At the PBEsol level, V8Pd (space group I4/mmm) (at 1.5 GPa) shows a lowest optical phonon at the zone centre (negative if imaginary) of 147.7 cm⁻¹.

According to PBEsol, ordered Ge3Mo0.5W0.5Co2 (space group I4/mmm) has a lowest optical phonon at the zone centre (negative if imaginary) of 50.38 cm⁻¹.